{"formula": "a Ga dangling bond (backed by two As and one O) with added SH near the interface of Al2O3 on cation-terminated In0.5Ga0.5As(001)", "case": "0.3 Å into the In0.5Ga0.5As from interface 2, the lower cation-terminated (001) face of In0.5Ga0.5As against Al2O3", "xc": "DFT (r2SCAN)", "remark": "one site in one model; the passivant also bonds to other atoms; this method missed its lab check", "S-H bond length (charge state 0) [Å]": 1.346, "harmonic S-H stretch wavenumber (charge state 0) [cm-1]": 2623, "anharmonic S-H stretch wavenumber (charge state 0) [cm-1]": 2512, "harmonic S-D stretch wavenumber (charge state 0) [cm-1]": 1883, "anharmonic S-D stretch wavenumber (charge state 0) [cm-1]": 1826}